First-principles data

According to DFT (r2SCAN), As(S) in BaIn2S2Se2 (space group Cccm, no. 66) (1 out of 8) has a total spin magnetic moment of the cell of 1 Bohr magnetons and a maximum local spin moment of 0.479 Bohr magnetons.
At the DFT-LDA level, wurtsalt ZnZrN2 (remark: doubtful: it includes the strain energy of another functional's geometry) shows a ΔE_f of -1.23 eV/atom.